DFT results

Compound  System  Method  Remark  ¹⁷O quadrupolar coupling constant C_Q [MHz]  EFG asymmetry parameter η
InGaZnO4 (amorphous)  O atom (bonded to 1 In, 1 Ga and 2 Zn; 3.80 Å from the defect) at interstitial H (charge -1; as a hydroxyl; nearest metals Ga at 2.3 Å, Ga at 2.4 Å, Zn at 2.4 Å, In at 2.6 Å and Zn at 2.7 Å)  DFT (r2SCAN)  such values missed their lab check; a learned potential made the glass; it may ionize in a larger cell; metals trap two of the electrons, and in HSE06 such forms are almost never as stable as charge +1; includes a lasting rearrangement of the glass; the sign means little, as η is near 1  2.39  0.93